BaSi2 (space group P4332), (001) surface, 8.3 Å film
functional: PBEsol
surface energy σ: 0.83 J/m^2

Cu8Ir (1 1 0) (space group I4/mmm, #139), film thickness 10.8 Å
functional: PBEsol
surface energy σ: 1.80 J/m^2

Ag6Cu (space group R-3m), (11-20) surface, 4.3 Å film
functional: r2SCAN
surface energy σ: 1.13 J/m^2

MgHf2Pt4Zn (space group R-3m), (10-10) surface, 3.9 Å film
functional: r2SCAN
surface energy σ: 1.66 J/m^2

LaCu3P2 (space group C2/m), (100) surface, 6.6 Å film
functional: PBEsol
surface energy σ: 1.46 J/m^2

GaIr3Y2 (10-10) (space group P63/mmc, #194), film thickness 14.2 Å
functional: GAM
remark: doubtful: it includes the strain energy of another functional's geometry
surface energy σ: 1.92 J/m^2

ZnRuSrP (1 0 1) (space group P4/nmm, #129), film thickness 11.1 Å
functional: HSE06
remark: doubtful: it includes the strain energy of another functional's geometry
surface energy σ: 0.86 J/m^2

scheelite ZrGeO4 (1 0 1), film thickness 13.3 Å
functional: SevenNet-0 (machine-learned potential)
surface energy σ: 1.30 J/m^2

CaScTaIr2 (space group I-4m2), (100) surface, 4.3 Å film
functional: LDA
remark: doubtful: it includes the strain energy of another functional's geometry
surface energy σ: 1.63 J/m^2

SnInZn2Ba (1 0 0) (space group P4/nmm, #129), film thickness 7.0 Å
functional: PET-OMAD-S (machine-learned potential)
surface energy σ: 0.67 J/m^2

PbHg4Se5 (space group Imm2), (100) surface, 6.6 Å film
functional: LDA
remark: doubtful: it includes the strain energy of another functional's geometry
surface energy σ: 0.39 J/m^2

CrV (1 1 1) (space group Fd-3m, #227), film thickness 16.6 Å
functional: HSE06
remark: doubtful: it includes the strain energy of another functional's geometry
surface energy σ: 3.34 J/m^2

Mg3PtPd2 (space group P4/mmm), (110) surface, 12.7 Å film
functional: HSE06
remark: doubtful: it includes the strain energy of another functional's geometry
surface energy σ: 1.33 J/m^2

ZnCuRh2Sc4 (10-10) (space group R-3m, #166), film thickness 3.9 Å
functional: HSE06
remark: doubtful: it includes the strain energy of another functional's geometry
surface energy σ: 1.49 J/m^2

SrSeO3 (0 0 1) (space group P21/m, #11), film thickness 18.7 Å
functional: MACE-MPA-0 (machine-learned potential)
surface energy σ: 0.26 J/m^2

Sn3Nb4 (1 0 1) (space group I4/mmm, #139), film thickness 3.5 Å
functional: r2SCAN
surface energy σ: 1.69 J/m^2

AlPt8 (1 0 0) (space group I4/mmm, #139), film thickness 4.1 Å
functional: PBEsol
surface energy σ: 2.50 J/m^2

Al3CoLa3Si2 (10-10) (space group P-62m, #189), film thickness 6.1 Å
functional: PBEsol
surface energy σ: 1.21 J/m^2

Co2Pt2NiAl (space group C2/m), (010) surface, 7.4 Å film
functional: MACE-MPA-0 (machine-learned potential)
surface energy σ: 1.94 J/m^2

Fe (1 1 1) (space group Fm-3m, #225), film thickness 7.9 Å
functional: HSE06
remark: doubtful: it includes the strain energy of another functional's geometry
surface energy σ: 1.91 J/m^2
experiment: Fe (bcc, Im-3m): mean surface energy = 2.1 J/m²

CuSrGe (11-20) (space group P-6m2, #187), film thickness 6.2 Å
functional: r2SCAN
surface energy σ: 0.99 J/m^2

SnZn2AuSr (1 0 0) (space group I4mm, #107), film thickness 4.4 Å
functional: HSE06
remark: doubtful: it includes the strain energy of another functional's geometry
surface energy σ: 0.76 J/m^2

ZnCa (11-20) (space group R-3m, #166), film thickness 4.3 Å
functional: HSE06
remark: doubtful: it includes the strain energy of another functional's geometry
surface energy σ: 0.67 J/m^2

Al2Rh6B (1 1 1) (space group Fm-3m, #225), film thickness 18.0 Å
functional: optB88-vdW
remark: doubtful: it includes the strain energy of another functional's geometry
surface energy σ: 2.03 J/m^2

CaPtGe (space group P213), (001) surface, 9.6 Å film
functional: r2SCAN
surface energy σ: 1.16 J/m^2

Zn2Pt3 (1 1 0) (space group P4/mmm, #123), film thickness 7.9 Å
functional: MACE-MPA-0 (machine-learned potential)
surface energy σ: 1.54 J/m^2

IrAuSn4 (space group P4/mmm), (101) surface, 7.5 Å film
functional: PBEsol
surface energy σ: 0.61 J/m^2

SrSnS2 (space group Pmn21), (010) surface, 11.8 Å film
functional: SevenNet-l3i5 (machine-learned potential)
surface energy σ: 0.31 J/m^2

AlRu4Ta2Ti (11-20) (space group R-3m, #166), film thickness 8.7 Å
functional: HSE06
remark: doubtful: it includes the strain energy of another functional's geometry
surface energy σ: 2.77 J/m^2

Rh2SrO6 (11-20) (space group P-31m, #162), film thickness 7.8 Å
functional: r²SCAN+D3(BJ)-ATM
remark: doubtful: it includes the strain energy of another functional's geometry
surface energy σ: 1.19 J/m^2

Co2PdNi3 (space group C2/m), (010) surface, 11.4 Å film
functional: PBEsol
surface energy σ: 2.70 J/m^2

HfZrRuRh (space group F-43m), (110) surface, 9.1 Å film
functional: PBEsol
surface energy σ: 1.91 J/m^2